DFT results

r²SCAN run on B at the Σ3 (112)[1-10] symmetric tilt grain boundary in fcc Ir, 1.38 solute atoms per nm² (remark: this method missed its lab check) finished: segregation energy from its most stable site in bulk Ir (negative if bound) (most stable site) = -1.60 eV